DFT results

1. SnPtO4 (I41md): SevenNet-l3i5 (machine-learned potential) elastic constant C44 72.68 GPa, Poisson's ratio (Hill average) 0.356, longitudinal speed of sound in a polycrystal 5.761 km/s, transverse speed of sound in a polycrystal 2.725 km/s, elastic Debye temperature 398.5 K
2. lanthanum indate (R3̄c): RPA@r2SCAN formation energy -2.73 eV/atom
3. AlAsPSc (Cc): HSE electron effective mass 1.01 m_e
4. Cl₃InK (R3), ε_biax = -1% in the (0001) plane: GGA-PBEsol energy relative to the unstrained cell 0.460 meV/atom, mean in-plane stress, positive in tension -0.239 GPa
5. TaNiSi (F-43m): HISS lowest optical phonon at the zone centre (negative if imaginary) 246.9 cm⁻¹
6. ZnTe (F-43m): DD-RSH-CAM computed smallest direct gap 2.413 eV [experiment: band gap = 2.3 eV (zincblende)]
7. Na2CdSTe (P3m1): rVV10 computed smallest direct gap 1.124 eV
8. H₂Lu₂SeTe (P6̄m2), 2/2 superlattice: r²SCAN formation energy -1.37 eV/atom
9. Ba₂O₆ScTa (P4/mmm): GGA-PBEsol static dielectric constant 71.6
10. MnOZr₃ (Pm3̄m): r2SCAN+rVV10 volume 17.5 Å³/atom
11. Al₃Co₂Ni (P4/mmm): HSE density of states within about 0.2 eV of the Fermi level 0.217 states/eV per atom
12. Ba₃O₇Ti₂ (Fmm2), -2.25% [010] uniaxial strain: RS-DDH+SOC computed smallest direct gap 4.572 eV